| Formula | Space group | Method | Shear elastic modulus [GPa] | Young's modulus of elasticity [GPa] | Negative ratio of transverse to axial strain | Calculated density [g/cm3] | B [GPa] | Universal anisotropy index (5G_V/GR + KV/KR − 6) |
|---|---|---|---|---|---|---|---|---|
| VWMo | I4mm | DFT-r2SCAN | 115 | 301 | 0.31 | 12.3 | 265 | 0.30 |